{"formula": "ZrSi2O6", "sg": "C2/c", "case": "As substituting for O (site 3 of 3), 1 in 24", "xc": "r2SCAN-L", "total spin moment m_s of the cell [μB]": 1, "maximum local spin moment [μB]": 0.394}
{"formula": "K3CuC4N4", "sg": "R3c", "case": "neutral N-on-C antisite (3-fold site), 24-atom cell", "xc": "r2SCAN+rVV10", "total spin moment m_s of the cell [μB]": 1, "maximum local spin moment [μB]": 0.195}